Simulation summary

strontium cobalt fluoride (Sr$_{2}$CoF$_{6}$) (P2$_{1}$/c)
functional: r2SCAN+U
average partial charge on strontium by Bader partitioning: 1.73 e
average partial charge on cobalt by Bader partitioning: 1.49 e
average partial charge on fluorine by Bader partitioning: -0.83 e

In$_{2}$SiO$_{5}$ (Pnnm)
functional: r²SCAN
average partial charge on indium by Bader partitioning: 2.01 e
average partial charge on silicon by Bader partitioning: 3.31 e
average partial charge on oxygen by Bader partitioning: -1.47 e

Zr-Ag compound Zr$_{3}$Ag (Imm2)
functional: r²SCAN
average partial charge on zirconium by Bader partitioning: 0.48 e
average partial charge on silver by Bader partitioning: -1.43 e

rhodium sulfide (Rh$_{3}$S$_{4}$) (Fd$\bar{3}$m)
functional: r²SCAN
average partial charge on rhodium by Bader partitioning: 0.52 e
average partial charge on sulfur by Bader partitioning: -0.39 e

Cu$_{2}$GeSe$_{3}$ (P31m)
functional: r²SCAN
average partial charge on copper by Bader partitioning: 0.44 e
average partial charge on germanium by Bader partitioning: 0.84 e
average partial charge on selenium by Bader partitioning: -0.57 e

calcium rhodium germanide (CaRhGe) (P2$_{1}$/c)
functional: r²SCAN
average partial charge on calcium by Bader partitioning: 1.39 e
average partial charge on rhodium by Bader partitioning: -0.98 e
average partial charge on germanium by Bader partitioning: -0.41 e

NiPd2AuAl4 (R-3m)
functional: r²SCAN
average partial charge on nickel by Bader partitioning: -1.35 e
average partial charge on palladium by Bader partitioning: -1.91 e
average partial charge on gold by Bader partitioning: -2.06 e
average partial charge on aluminum by Bader partitioning: 1.81 e

Mo-Cu compound MoCu$_{4}$ (I4/mmm)
functional: r²SCAN
average partial charge on molybdenum by Bader partitioning: 0.30 e
average partial charge on copper by Bader partitioning: -0.08 e

radium calcium arsenide (RaCaAs$_{2}$) (P$\bar{6}$m2)
functional: r2SCAN+rVV10
average partial charge on radium by Bader partitioning: 1.34 e
average partial charge on calcium by Bader partitioning: 1.42 e
average partial charge on arsenic by Bader partitioning: -1.38 e

CsCd(SCN)$_{3}$ (P2$_{1}$/c)
functional: r²SCAN
average partial charge on cesium by Bader partitioning: 0.89 e
average partial charge on cadmium by Bader partitioning: 1.22 e
average partial charge on carbon by Bader partitioning: 0.55 e
average partial charge on nitrogen by Bader partitioning: -1.41 e
average partial charge on sulfur by Bader partitioning: 0.16 e

yttrium tin germanide (Y$_{5}$Sn$_{3}$Ge) (P6$_{3}$/mcm)
functional: r²SCAN
average partial charge on yttrium by Bader partitioning: 1.53 e
average partial charge on tin by Bader partitioning: -1.99 e
average partial charge on germanium by Bader partitioning: -1.65 e

NiRhCuIn (F-43m)
functional: r²SCAN
average partial charge on nickel by Bader partitioning: -0.10 e
average partial charge on rhodium by Bader partitioning: -0.60 e
average partial charge on copper by Bader partitioning: 0.09 e
average partial charge on indium by Bader partitioning: 0.61 e

NbIrP (Pnma)
functional: r²SCAN
average partial charge on niobium by Bader partitioning: 1.32 e
average partial charge on iridium by Bader partitioning: -0.74 e
average partial charge on phosphorus by Bader partitioning: -0.59 e

Sr-In-Sn compound Sr$_{5}$In$_{4}$Sn (P4/mmm)
functional: r²SCAN
average partial charge on strontium by Bader partitioning: 1.29 e
average partial charge on indium by Bader partitioning: -1.25 e
average partial charge on tin by Bader partitioning: -1.44 e

Hf$_{7}$B$_{6}$C$_{3}$ (Cmmm)
functional: r²SCAN
average partial charge on hafnium by Bader partitioning: 1.80 e
average partial charge on boron by Bader partitioning: -1.02 e
average partial charge on carbon by Bader partitioning: -2.17 e

Mg-Pt compound Mg$_{5}$Pt (Cmcm)
functional: r²SCAN
average partial charge on magnesium by Bader partitioning: 0.79 e
average partial charge on platinum by Bader partitioning: -3.94 e

zirconium tin silicide (Zr$_{6}$Sn$_{2}$Si) (P$\bar{6}$2m)
functional: r²SCAN
average partial charge on zirconium by Bader partitioning: 1.00 e
average partial charge on tin by Bader partitioning: -1.83 e
average partial charge on silicon by Bader partitioning: -2.32 e

barium bismuth phosphide (Ba$_{4}$Bi$_{2}$P) (C2/m)
functional: r2SCAN+rVV10
average partial charge on barium by Bader partitioning: 1.24 e
average partial charge on bismuth by Bader partitioning: -1.55 e
average partial charge on phosphorus by Bader partitioning: -1.84 e

CaIrTeO$_{6}$ (P$\bar{3}$1c)
functional: r²SCAN
average partial charge on calcium by Bader partitioning: 1.68 e
average partial charge on iridium by Bader partitioning: 1.83 e
average partial charge on tellurium by Bader partitioning: 3.30 e
average partial charge on oxygen by Bader partitioning: -1.13 e

Ag2CeBa2Se5 (#12)
functional: r2SCAN+rVV10
average partial charge on silver by Bader partitioning: 0.23 e
average partial charge on barium by Bader partitioning: 1.46 e
average partial charge on cerium by Bader partitioning: 1.83 e
average partial charge on selenium by Bader partitioning: -1.04 e

Ni4ErP2 (#136)
functional: r²SCAN
average partial charge on erbium by Bader partitioning: 1.66 e
average partial charge on nickel by Bader partitioning: -0.01 e
average partial charge on phosphorus by Bader partitioning: -0.82 e

graftonite Fe$_{3}$(PO$_{4}$)$_{2}$ (P2$_{1}$/c)
functional: r2SCAN+U
average partial charge on iron by Bader partitioning: 1.53 e
average partial charge on phosphorus by Bader partitioning: 3.88 e
average partial charge on oxygen by Bader partitioning: -1.54 e

TaOBr$_{2}$ (C2/m)
functional: r2SCAN+rVV10
average partial charge on tantalum by Bader partitioning: 2.24 e
average partial charge on oxygen by Bader partitioning: -1.20 e
average partial charge on bromine by Bader partitioning: -0.52 e

vanadium cobalt gallium antimonide (V$_{2}$Co$_{2}$GaSb) (I$\bar{4}$2d)
functional: r²SCAN
average partial charge on vanadium by Bader partitioning: 1.09 e
average partial charge on cobalt by Bader partitioning: -0.95 e
average partial charge on gallium by Bader partitioning: -0.03 e
average partial charge on antimony by Bader partitioning: -0.25 e

Mg-Sn compound MgSn$_{2}$ (Fddd)
functional: r²SCAN
average partial charge on magnesium by Bader partitioning: 1.49 e
average partial charge on tin by Bader partitioning: -0.74 e

FrRh(SO$_{4}$)$_{2}$ (P$\bar{1}$)
functional: r²SCAN
average partial charge on francium by Bader partitioning: 0.95 e
average partial charge on rhodium by Bader partitioning: 1.57 e
average partial charge on sulfur by Bader partitioning: 4.05 e
average partial charge on oxygen by Bader partitioning: -1.33 e

CaYb$_{2}$SbBr$_{3}$ (P4/mmm)
functional: r2SCAN+rVV10
average partial charge on calcium by Bader partitioning: 1.47 e
average partial charge on ytterbium by Bader partitioning: 1.46 e
average partial charge on antimony by Bader partitioning: -1.90 e
average partial charge on bromine by Bader partitioning: -0.83 e

Tm3Ru4Ge13 (Pm-3n)
functional: r²SCAN
average partial charge on thulium by Bader partitioning: 1.68 e
average partial charge on ruthenium by Bader partitioning: -0.81 e
average partial charge on germanium by Bader partitioning: -0.14 e

CaIrGa6 (P4/mmm)
functional: r²SCAN
average partial charge on calcium by Bader partitioning: 1.39 e
average partial charge on iridium by Bader partitioning: -1.41 e
average partial charge on gallium by Bader partitioning: 0.00 e

K2CuCl4·2H2O (P42/mnm)
functional: r2SCAN+U
average partial charge on potassium by Bader partitioning: 0.87 e
average partial charge on copper by Bader partitioning: 1.19 e
average partial charge on oxygen by Bader partitioning: -1.24 e
average partial charge on hydrogen by Bader partitioning: 0.62 e
average partial charge on chlorine by Bader partitioning: -0.74 e

lithium scandium tantalum nitride (LiSc$_{2}$TaN$_{4}$) (Fmm2)
functional: r²SCAN
average partial charge on lithium by Bader partitioning: 0.89 e
average partial charge on scandium by Bader partitioning: 1.90 e
average partial charge on tantalum by Bader partitioning: 2.54 e
average partial charge on nitrogen by Bader partitioning: -1.81 e

Zr3Ru (Cmcm)
functional: r²SCAN
average partial charge on zirconium by Bader partitioning: 0.76 e
average partial charge on ruthenium by Bader partitioning: -2.27 e